Calculated properties

(-111)-oriented monoclinic HfO2 after surface hydroxylation (2.3 × 10¹⁴ terminal and 2.3 × 10¹⁴ bridging OH groups/cm²), surface Hf atom (bonded to 6 O, and to Cl of the adsorbate; 1.6 Å below the adsorbate-free surface's top heavy atom; one of 2 alike) beside the adsorbed product of the step O-H* + SiCl4 → O-SiCl3* + HCl, coverage 0.76 per nm²
functional: r²SCAN+rVV10
remark: the product may have lower forms
d_min(Hf–O): 2.00 angstrom
maximum bond distance r_max(Hf–O): 2.29 angstrom
substrate–adsorbate bond distance d(Hf–Cl): 2.65 angstrom

low-density amorphous InGaZnO4 (5.53 g/cm³), Zn atom (bonded to 4 O; to 5 O without the defect; 2.62 Å from the defect) at interstitial H (charge +1; as a hydroxyl; nearest metals Zn at 2.5 Å, In at 2.6 Å, Zn at 2.6 Å, Ga at 2.7 Å and Zn at 2.9 Å)
functional: r2SCAN
remark: not checked against measurements; a learned potential made the glass; the structure isn't a minimum in HSE06; includes a lasting rearrangement of the glass; without the cell's charged background, about 0.2 eV higher per unit of positive charge; with the core hole its sign may differ
initial-state contribution to the Zn 1s binding energy shift from the average over Zn atoms in the defect-free film: -0.40 eV
Zn 1s binding energy shift in the initial-state approximation, relative to the same atom without the defect: 0.31 eV

the reaction Ru(cymene)(chd)* + O* → Ru(cyclo[C(CH(CH2)(CH3))CHCHC(CH3)CHCH])(chd)* + OH* on Ru(10-15), chd: 1,3-cyclohexadiene, cymene: p-cymene
functional: RPBE//rev-vdW-DF2
remark: this method puts whole depositions too far uphill
surface reaction energy ΔE, each adsorbate in its own cell: 0.62 eV

diamond cubic Si, complex of a carbon substitutional and a tin substitutional, in its lowest form at each charge
functional: r2SCAN
V_rel (q = 0): -12.2 Å3
formation energy sensitivity to equibiaxial tensile strain in the (001) plane for the defect with charge 0, ∂E_form/∂ε: 93 meV/%
strain derivative of the defect formation energy for uniaxial stress along [110] (tensile strain positive), charge state 0, minimum over defect orientations: 37 meV/%
strain derivative of the defect formation energy for uniaxial stress along [110] (tensile strain positive), charge state 0, maximum over defect orientations: 51 meV/%

amorphous In-Zn-O with In:Zn = 1:5, O atom (neighbours Zn at 1.96 Å (which has 4 O), Zn at 2.00 Å (5 O), In at 2.16 Å (6 O), In at 2.18 Å (6 O)), defect-free, quenched sample 1
functional: r²SCAN ΔSCF
remark: not checked against measurements; a learned potential made the glass
core-electron binding energy shift ΔCEBE of O 1s from the O mean in the defect-free film: -0.27 eV

N on O's site with added F near the interface of amorphous SiO2 on amorphous InGaZnO4 (model 2), 6.4 Å into the amorphous InGaZnO4 from interface 1
functional: r2SCAN
remark: one site in one model; includes a wider rearrangement of the stack; an unsure charge correction; not checked against measurements
detachment energy of fluorine as a free atom, with the charge state staying at +3: 3.80 eV

amorphous multicomponent oxide with In, Ga and Zn cations in a mole ratio of 2:2:1, Ga atom (bonded to 5 O at 1.86 to 2.19 Å), defect-free, quenched sample 2
functional: r2SCAN
remark: such values missed their lab check; a learned potential made the glass; the sign means little, as η is near 1
quadrupole interaction constant C_Q of the ⁷¹Ga nucleus: 15.7 MHz
quadrupolar asymmetry: 0.95

F solutes at the asymmetric Σ75 52.2° (3 -4 0)/(2 -11 10) interface in fcc Cu, lowest arrangement found, 8.34 solute atoms per nm²
functional: PBEsol + Landauer transport
remark: the same calculation in r2SCAN missed its lab check on pure metals' clean boundaries; the solute changed the boundary's structure
increase in resistance-area product over the clean boundary: 0.933 fΩ m²
resistance–area product (RA): 1.13 fΩ m²
average probability of electron reflection: 56.9 %
Landauer G/A: 0.5042 ×10¹⁵ S/m²

ZnO(0001) (wurtzite, hydroxylated, 5.6 bridging OH/nm²), surface Zn atom (bonded to 3 O, and to Cl of the adsorbate; 1.3 Å below the adsorbate-free surface's top heavy atom) beside reacted AlMe2Cl (split into C2H6Al (on O) and Cl (on Zn)), coverage 0.92 per nm²
functional: r²SCAN+rVV10
remark: the slab has an unscreened polarization field; other products may be lower
d_min(Zn–O): 1.94 angstrom
maximum bond distance r_max(Zn–O): 1.98 angstrom
substrate–adsorbate bond distance d(Zn–Cl): 2.37 angstrom

fluorinated α-Al2O3(0001) with 15.3 F/nm², ligand transfer F* + BCl3 → Cl* + BFCl2, which hands Cl to a top Al atom (originally bonded to 3 O and 3 F), 1.37 nm² cell
functional: ωB97M-V//r²SCAN+rVV10
remark: not checked against measurements
adsorption energy of the unreacted molecule (negative = exothermic): -0.32 eV
reaction energy from the separated reactants to the separated products, in the surface's lowest form found: 0.45 eV

wurtzite Al0.75Sc0.25N with B on 8.33% of the cation sites, (0001) film at +2% biaxial strain, one quasi-random Al32Sc12B4N48 cell, uniform polarization reversal through the layered hexagonal structure
functional: PBEsol
remark: not checked against measurements
polarization reversal barrier: 108.9 meV per formula unit
energy of the polarization-reversed state with respect to the starting state, for a fixed dopant arrangement: 5.4 meV per formula unit

*CNH2 → *CNH + *H over Mo(321)
functional: harmonic transition-state theory on RPBE//rev-vdW-DF2
decadic logarithm of the forward rate coefficient in s⁻¹ at 200 °C: 5.2
decadic logarithm of the forward rate coefficient in s⁻¹ at 300 °C: 6.7
decadic logarithm of the forward rate coefficient in s⁻¹ at 400 °C: 7.8
lg(k_rev/s⁻¹) at 300 °C, site-normalised, unit coverages: -1.1

H adatom on Rh(111) already carrying 7.0 Cl atoms/nm², 1.01 nm² cell
functional: rev-vdW-DF2
remark: this method missed its lab check on clean surfaces
energy of formation from H2(g): -0.24 eV
ΔΔE_ads vs. clean surface (positive = weaker binding): 0.28 eV

OH-terminated amorphous SiO2 (4.1 OH nm⁻²), O atom (in a molecule with no bond to the surface; bonded to H and C; donating an H bond to O) of intact adsorbed tBuCOOH, coverage 0.69 per nm²
functional: HSE06 ΔSCF on r²SCAN+rVV10 geometries
remark: not checked against measurements; one small patch, and a learned potential made the glass; the surface is metastable, as it has a lower form
core-level O 1s binding-energy shift (relative to O bonded to H and C in gaseous tBuCOOH): -0.36 eV

bare bixbyite-type In2O3(111), reaction In* + HCOOH(g) → In(HCOO)* + H* (on O) at a top In atom (originally bonded to 5 O), 1.78 nm² cell
functional: RPBE//r²SCAN+rVV10
remark: not checked against measurements; a state may be metastable
ligand uptake energy (negative = exothermic): -1.09 eV

bare W(110), reaction HfCp2Cl2 → Hf(C5H5)2Cl* + Cl* (HfCp2Cl2 = dichlorobis(cyclopentadienyl)hafnium), 1.13 nm² cell
functional: optB88-vdW//r²SCAN+rVV10
remark: not checked against measurements
adsorbed-product state energy with respect to the isolated reactants (with annealing of the surface): -2.14 eV

(CH3)3CNH2 adsorbed on tetragonal MoSi2(110) with mixed Mo/Si termination
functional: detailed balance with unit sticking on optB88-vdW//rev-vdW-DF2
remark: the same calculation in rev-vdW-DF2 missed its lab check on binding energies
log10 of the desorption rate constant in s⁻¹ at 200 °C: 3.0
log10 of the desorption rate constant in s⁻¹ at 300 °C: 5.4
log10 of the desorption rate constant in s⁻¹ at 400 °C: 7.1

electron-induced dipolar dissociation of gaseous CHClI2 into I⁻ and CHClI⁺
functional: PBE0-D3(BJ)//ωB97X-D3(BJ)
remark: not checked against measurements
thermochemical reaction threshold ΔE(0 K): 6.91 eV

anatase-structured TiO2–SiO2 ordered as a (001) superlattice, 3 and 1 cation planes in turn, stress-free, space group C2
functional: r²SCAN+rVV10
remark: not checked against measurements
Si effective coordination number: 5.8
maximum atomic displacement of Si relative to its ideal position: 0.09 angstrom
maximum atomic displacement of O relative to its ideal position: 0.47 angstrom

zincblende SiC, complex of a silicon-site vacancy and a hydrogen interstitial, 3C polytype, charge -1, spin 1, about C3v symmetry, nucleus: C with 4 Si at 1.88 to 1.91 Å, 2.97 Å from the atom with the most spin, mean of 6 alike
functional: PBEsol on HSE06 geometries
isotropic HFCC for ¹³C: 6.24 MHz
¹³C anisotropic hyperfine parameter b (A∥ = a + 2b): 1.92 MHz
spin density integrated over the atom's Voronoi cell: 0.036 electrons

Ir [Fm-3m, cubic], suspended 0.97 nm diameter [110]-oriented nanowire, 14 atoms per repeat
functional: r2SCAN
remark: not checked against measurements; magnetic here, unlike the bulk, perhaps spuriously
formation energy per atom relative to the parent bulk crystal at 0 K: 1.117 eV/atom
energy relative to bulk, normalised to the nominal surface area (T = 0 K): 3.03 J/m^2

non-crystalline Si3N4, one He atom, at one cell's bottleneck, in a ring of 4 Si and 4 N atoms, centred 1.62 Å from the nearest atom of the undisturbed glass, closest contact He to Si 1.78 Å, at the transition state
functional: r²SCAN+rVV10
remark: a learned potential made the glass
highest harmonic eigenfrequency of the guest with the glass immobilised: 1020 cm^-1
ω_harm of the guest (2nd highest mode, fixed host): 660 cm^-1

gaseous HfCl(NH2), name: amidochlorohafnium
functional: ωB97M-V without VV10//ωB97X-D3(BJ)
remark: not checked against measurements; the spin-orbit correction may lower a closed shell slightly too much
static electronic polarizability (αxx + αyy + αzz)/3: 13.5 Å3

TiSi [Pnma, orthorhombic], Ti randomly substituted for Si, 12.0 per 100 lattice sites, or 24% of the Si sites
functional: PBEsol
remark: the lattice partly rebuilt itself on relaxing; a cell changed shape, which a film might not allow
typical nearest-neighbor distance d(Si–Si): 2.44 angstrom
typical separation of Si from its nearest Ti neighbour: 2.53 angstrom
typical nearest-neighbor distance d(Ti–Ti): 2.68 angstrom